| Formula | Space group | System | Method | Mean NN distance [angstrom] | Thickness d from the bottommost to the topmost atom [angstrom] | Mean layer spacing [angstrom] |
|---|---|---|---|---|---|---|
| WTaS4 | Cm | ultrathin sheet, layer count 3 | PBE+D3(BJ) | 2.423 | 15.02 | 5.932 |